Computed values

the reaction BCl* + H* → HCl* + B* on Ir(111) by RPBE//rev-vdW-DF2 (remark: only an estimate, as no saddle converged; the top lies below the separated reactants or products) → activation energy Ea (reference: reactants adsorbed separately) 1.91 eV
clean Cu(111), ordered monolayer of the thiol C11H24OS (R-SH → RS* + ½ H2, R = 11-hydroxyundecyl) by rev-vdW-DF2 (remark: this kind of calculation missed its lab check; without the metal adatoms that real thiolates bind) → coverage Γ of lowest E per molecule (tested at 3.64, 4.55 and 5.21) 5.21 molecules/nm²
the gas-phase dissociative ionization e⁻ + ZrF4(OMe2) → ZrF3(OMe2) + F⁺ + 2 e⁻ by ωB97M-V//ωB97X-D3(BJ) (remark: not checked against measurements) → thermodynamic threshold energy at 0 K 24.21 eV
hydroxylated hexagonal La2O3(0001) with a surface OH concentration of 10.0 × 10¹⁴ cm⁻², surface O atom (bonded to 3 La, and to Mo of the adsorbate; 0.7 Å below the adsorbate-free surface's top heavy atom) beside the adsorbed product of the step O-H* + MoO2Cl2 → O-MoO2Cl* + HCl, surface coverage 0.83 nm⁻² by HSE06 ΔSCF on r2SCAN+rVV10 geometries (remark: its lab check passed, but had no case like this; one of several forms of this termination; the surface is metastable, as it has a lower form; the substrate's O line converged slowly; the product may have lower forms; a little less sure, as it converged slowly) → EB(O 1s) − EB(substrate O 1s) 2.08 eV
aqueous Ge–S oxidation reaction between Br2 and the GeH2(OH)–SGeH3 molecular cluster model of GeS2, stepwise oxidative pathway, 1 M etchant, 3 added explicit waters by ωB97M-V/SMD//B3LYP-D4 (remark: this method missed its lab check) → electronic complexation energy (reactant complex minus separated reactants) -34.6 kJ/mol, electronic energy of the first intermediate relative to the separated reactants (with the bond whole) -47.3 kJ/mol, relative electronic energy of the second intermediate (bond cleaved, new group at the center, separated reactants set to zero) -88.1 kJ/mol, electronic energy change from the separated reactants to transition state 3 (hydrogen transfer) -87.1 kJ/mol, electronic energy of the third intermediate relative to the separated reactants (with the bond broken and a new group on the center) -92.4 kJ/mol, ΔEel(separated reactants → product complex) -100.0 kJ/mol
gaseous OsOCl2, name: dichlorooxoosmium by r2SCAN-D4//ωB97X-D3(BJ) → ΔE(singlet → triplet) excluding zero-point energy 0.12 eV
wz-Al0.67Sc0.33N containing substitutional C and O at anion-site fractions of 2.08% and 2.08%, respectively, zero stress, single Al32Sc16CN46O SQS, monodomain state by DFT (PBEsol) (remark: the same calculation in r2SCAN+rVV10 missed its lab check) → piezoelectric coefficient d33 29.1 pm/V, piezoelectric coefficient d31 -10.3 pm/V, piezoelectric coefficient d15 -2.5 pm/V, d33,f with in-plane substrate clamping, along c 14.63 pm/V
Ge(100)-(2×1), with one OH and one H on each dimer, and every OH on the same side of the row, reaction O-H* + MoO2Cl2 → O-MoO2Cl* + HCl (first ligand exchange), 1.28 nm² cell by RPBE//r2SCAN+rVV10 (remark: not checked against measurements) → E_ads of the unreacted molecule (negative = bound) 0.08 eV, reaction energy from separated reactants to separated products 0.40 eV, ΔE_rxn from the separated reactants to the adsorbed products, prior to desorption 0.53 eV, energy cost of desorbing the gaseous product from the surface -0.13 eV
pair of neutral P and Zr atoms in vacuum, zero of energy at infinitely separated atoms, lowest electronic state obtained by scalar-relativistic ωB97M-V (remark: not checked against measurements) → interaction potential at an internuclear distance of 0.5 Å 1164.3 eV, interaction potential at an internuclear distance of 0.6 Å 658.5 eV, interaction potential at an internuclear distance of 0.7 Å 406.9 eV, interaction potential at an internuclear distance of 0.8 Å 265.8 eV, interaction potential at an internuclear distance of 0.9 Å 174.6 eV, interaction potential at an internuclear distance of 1 Å 113.5 eV
reaction RhF* + H* → Rh* + HF* on Si-terminated MnP-type RhSi(011) (axes b < a < c) by rev-vdW-DF2 (remark: this method missed its lab check; a bond is so stretched that an adsorbate may be little more than its pieces; the saddle is only one stage's, and another may be higher; the barrier may be far too high, as the path may not begin at the reactant's lowest pose; the path may not begin at the reactant's pose; DFT didn't follow the whole path) → activation energy Ea (reference: reactants adsorbed separately) 0.97 eV
gaseous AuMe3(NH3) by ωB97M-V//PBE0-D3(BJ) → multiplicity (2S + 1) of the ground state 1
the Σ13 (510)[001] symmetric tilt grain boundary in diamond-cubic Si by DFT (r2SCAN) (remark: a lower structure may exist) → r_void,max (void center to nearest nucleus) 2.68 angstrom
2:1:3 amorphous In-Ga-Zn oxide (In:Ga:Zn atomic ratio) by DFT (r2SCAN) (remark: a learned potential made the glass; sensitive to soft modes) → ionic part of the static dielectric constant 10.5
polar orthorhombic (space group No. 29) Hf0.5Zr0.5O2 co-substituted with Gd (12.5% of cation sites) and Ge (6.25% of cation sites) plus compensating O-site vacancies (3.12% of O sites), zero stress, one Hf13Zr13Gd4Ge2O62 special quasirandom structure (SQS) by r2SCAN+rVV10 → average Bader charge of Gd 2.21 e, average Bader charge of Hf 2.72 e, average Bader charge of Zr 2.68 e, average Bader charge of Ge 2.48 e, average Bader charge of O -1.36 e
pair of neutral Cu and Ga atoms in vacuum, zero of energy at infinitely separated atoms, lowest electronic state obtained by scalar-relativistic MP2 (remark: not checked against measurements) → interaction potential at an internuclear distance of 0.8 Å 269.5 eV, interaction potential at an internuclear distance of 1.1 Å 58.59 eV, interaction potential at an internuclear distance of 1.2 Å 35.42 eV, interaction potential at an internuclear distance of 1.3 Å 21.53 eV, interaction potential at an internuclear distance of 1.4 Å 12.78 eV, interaction potential at an internuclear distance of 1.5 Å 7.144 eV
amorphous SiO2 with 4.1 OH/nm², reaction Mo(CO)6 → Mo(CO)5* + CO at a full inhibitor layer of methanesulfonic acid (bound by MeSO3H + OH* → CH3SO3* + H2O; 3.4 per nm²), 1.45 nm² supercell by r2SCAN+rVV10 (remark: one patch of a glass that a learned potential made; the slab has a lower form) → Bader partial charge on the reacting O atom in the transition-state structure -1.67 e, Bader partial charge on the reacting Mo atom in the transition-state structure 1.40 e, Bader partial charge on the reacting C atom in the transition-state structure 1.20 e
BF adsorbed on Mo(110) already carrying 23.2 B adatoms per square nanometre, surface cell area 1.12 nm² by optB88-vdW//rev-vdW-DF2 (remark: the same calculation in rev-vdW-DF2 missed its lab check on clean surfaces) → formation energy E_f with respect to gaseous BH3, HF and H2 -2.81 eV, weakening of adsorption relative to the clean surface (positive if weaker) -0.24 eV
monoclinic HfO2, N_O-Sr_Hf complex, defect charge -1, O site with CN = 3, C1 point symmetry by DFT (r2SCAN) → N–O bond length at the defect 1.542 angstrom, total spin magnetic moment 0 μ_B
F_O at the 180° (100) domain wall in tetragonal PbTiO3, under SrTiO3 epitaxial constraint on a and b, charge state +1, defect at (0, 0.5, 0.5) in paraelectric-cell coordinates, wall area per defect 65 Å² by r2SCAN+rVV10 → minimum F bond length at the lowest-energy domain-wall site 2.09 angstrom, QTAIM (Bader) net charge of F at its lowest-energy position at the domain wall -0.82 e, minimum bond length at F in the domain where the defect is lowest in energy 2.11 angstrom, Bader charge of F in its preferred domain -0.82 e
Ta_ad on Si/Ta-terminated Ta2Si(101) (CuAl2 prototype), bulk-truncated surface, most stable termination by r2SCAN + transition-state theory with r2SCAN vibrations (remark: this method missed its lab check on pure metals' adatoms; its lowest form is Ta on Si's site plus Si adatom; this ideal face wouldn't be stable in equilibrium) → log10 D of the defect itself, not weighted by its concentration, in cm²/s at 300 °C along [-1-11] -15.0, log10(δD_s / cm³ s⁻¹) at 100 °C along [-1-11], stoichiometric crystal -36.4, log10(δD_s / cm³ s⁻¹) at 300 °C along [-1-11], stoichiometric crystal -27.3, log10(δD_s / cm³ s⁻¹) at 400 °C along [-1-11], stoichiometric crystal -24.8
clean Si(001)-2×1, reaction AsH3(g) → AsH2* + H* (dissociative adsorption; AsH2 goes to the Si atom and H to the Sn atom) at the two atoms of one dimer (bare Si and bare Sn), 2.36 nm² cell by transition-state theory on rev-vdW-DF2//r2SCAN+rVV10 (remark: r2SCAN+rVV10 missed its lab check on barriers; a lower path may exist) → common logarithm of the rate constant in s⁻¹ for the adsorbed reactant to cross the barrier at 800 °C 8.7, common logarithm of the rate constant in s⁻¹ for the adsorbed reactant to cross the barrier at 1000 °C 9.4
tetragonal (P42/nmc) ZrO2 with Si on 12.5% of the cation sites, with the dopants filling adjacent cation planes in turn, normal to the polar phase's b axis, stress-free, Zr28Si4O64 cell by hybrid DFT (HSE06) (remark: not checked against measurements) → theoretical E_gap (counting any defect levels) 5.6 eV
aqueous cleavage of the Si-O bond of SiF3-OSO2OH (a cluster model of SiO2 in sulfuric acid) by HF2⁻, explicit solvation by 3 further H2O, 1 mol dm⁻³ etchant, by an associative mechanism by ωB97M-V/SMD//B3LYP-D4 (remark: this method missed its lab check) → electronic complexation energy (reactant complex minus separated reactants) -127.6 kJ/mol, electronic energy of the first intermediate (adduct) relative to the separated reactants -183.8 kJ/mol, ΔEel(TS2, Si–O formation) vs. separated reactants -169.7 kJ/mol, electronic energy change on forming the second intermediate (an adduct) from the isolated reactants -196.7 kJ/mol, electronic energy of the third transition state relative to the separated reactants (Si-O breaks and 2 H transfers) -171.8 kJ/mol, ΔEel(separated reactants → product complex) -233.4 kJ/mol
amorphous oxide with a metal composition of In:Ga:Zn = 4:2:3, O atom (bonded to 2 In and 1 Ga; 3.31 Å from the defect) at an O vacancy holding one H (charge +1; as H on metal; the missing O was bonded to 2 In and 2 Ga; nearest metals Ga at 1.8 Å, Ga at 2.1 Å, In at 2.5 Å, In at 2.5 Å and Zn at 3.2 Å) by HSE06 on r2SCAN geometries (remark: such values missed their lab check; a learned potential made the glass) → ¹⁷O quadrupolar coupling constant C_Q 5.29 MHz